compound, space group, system, theory, result
Ba2SrTi3O9, Pmm2, +2% uniaxial strain along [010], PBE, "energy relative to the unstrained cell 3.043 meV/atom; uniaxial stress, positive in tension 3.730 GPa"
tetragonal Fe6CoPt, P4/mmm, "+3% equibiaxial strain in (001), other strain components zero", EAM (force field), "energy relative to the unstrained cell 27.43 meV/atom; mean in-plane stress, positive in tension 11.80 GPa"
tetragonal ordered NaCl0.75Br0.25, I4/mmm, (100) plane strained biaxially by +1.5%, PBE, "energy relative to the unstrained cell 1.168 meV/atom; mean in-plane stress, positive in tension 0.703 GPa"
tetragonal Ca2ScVO6, I4/m, (001) plane strained biaxially by +1%, SevenNet-0 (machine-learned potential), "energy relative to the unstrained cell 1.709 meV/atom; mean in-plane stress, positive in tension 2.269 GPa"
rhombohedral CoNi4Si10, R-3m, uniaxial [0001] strain of -1%, MACE-MPA-0 (machine-learned potential), "energy relative to the unstrained cell 0.793 meV/atom; uniaxial stress, positive in tension -1.935 GPa"
CuAu-ordered Ga2SbAs, P-4m2, "+1.6% biaxial strain in the (100) plane, other dimensions held", PBEsol, "energy relative to the unstrained cell 5.457 meV/atom; mean in-plane stress, positive in tension 2.169 GPa"
monoclinic CdZn5O6, Cm, (100) plane strained biaxially by +1.2%, PET-OMAD-S (machine-learned potential), "energy relative to the unstrained cell 2.235 meV/atom; mean in-plane stress, positive in tension 2.405 GPa"
TiSn2S3Se3, P3m1, "-2.4% uniaxial strain along [1-100], other dimensions held", SevenNet-l3i5+D3(BJ) (machine-learned potential), "energy relative to the unstrained cell 4.677 meV/atom; uniaxial stress, positive in tension -2.832 GPa"
B20 CoSi, -, (001) plane strained biaxially by +3.6%, PBEsol, "energy relative to the unstrained cell 33.73 meV/atom; mean in-plane stress, positive in tension 13.40 GPa"
W2S3Se, Cm, -0.5% uniaxial strain along [010], MACE-MPA-0+D3(BJ) (machine-learned potential), "energy relative to the unstrained cell 0.328 meV/atom; uniaxial stress, positive in tension -1.160 GPa"
GaAlSb2, R3m, +1.12% shear strain between [1-100] and [11-20], CHGNet 0.3.0+D3(BJ) (machine-learned potential), energy relative to the unstrained cell 0.114 meV/atom; shear stress 0.057 GPa
rhombohedral ordered CaMg0.5Zn1.5O3, R3, (0001) plane strained biaxially by -1%, SevenNet-0 (machine-learned potential), "energy relative to the unstrained cell 1.165 meV/atom; mean in-plane stress, positive in tension -1.354 GPa"
monoclinic NiP2, C2/c, +0.8% biaxial strain in the (100) plane, PBEsol, "energy relative to the unstrained cell 2.345 meV/atom; mean in-plane stress, positive in tension 3.340 GPa"
rhombohedral ordered InP0.75As0.25, R3m, strained +3.38% in shear between [1-100] and [0001], CHGNet 0.3.0 (machine-learned potential), energy relative to the unstrained cell 0.558 meV/atom; shear stress 0.202 GPa
tetragonal TaW6, I4/mmm, "+1.5% equibiaxial strain in (001), other strain components zero", PBE, "energy relative to the unstrained cell 14.97 meV/atom; mean in-plane stress, positive in tension 9.522 GPa"
LiAg7, Fm-3m, +3% shear strain between [001] and [110], PBEsol, energy relative to the unstrained cell 2.785 meV/atom; shear stress 1.764 GPa
zinc-blende BeO, -, (111) plane strained biaxially by -1.6%, PET-OMat-S (machine-learned potential), "energy relative to the unstrained cell 5.765 meV/atom; mean in-plane stress, positive in tension -8.502 GPa"
trigonal SrAl2Si2, P-3m1, uniaxial [0001] strain of +2%, CHGNet 0.3.0 (machine-learned potential), "energy relative to the unstrained cell 0.485 meV/atom; uniaxial stress, positive in tension 0.312 GPa"
InGaPSb, Pmm2, -1.6% biaxial strain in the (010) plane, PET-MAD-S 1.6 (machine-learned potential), "energy relative to the unstrained cell 4.900 meV/atom; mean in-plane stress, positive in tension -1.845 GPa"
AuTe2I, Pmma, +4.5% shear strain between [010] and [100], PBE, energy relative to the unstrained cell 0.597 meV/atom; shear stress 0.143 GPa
3C-SiC, -, (110) plane strained biaxially by -3%, PET-OMat-S (machine-learned potential), "energy relative to the unstrained cell 33.46 meV/atom; mean in-plane stress, positive in tension -17.82 GPa"
Cd5Zn3SSe7, R3m, -1.2% biaxial strain in the (0001) plane, PET-OMat-S (machine-learned potential), "energy relative to the unstrained cell 2.128 meV/atom; mean in-plane stress, positive in tension -1.065 GPa"
orthorhombic PbBiO2Cl, Cmcm, strained +6.75% in shear between [010] and [001], PET-OMat-S (machine-learned potential), energy relative to the unstrained cell 3.222 meV/atom; shear stress 0.801 GPa
tetragonal PtCu3Al4, P4/mmm, "+3% equibiaxial strain in (001), other strain components zero", PET-MAD-S 1.6 (machine-learned potential), "energy relative to the unstrained cell 17.19 meV/atom; mean in-plane stress, positive in tension 6.452 GPa"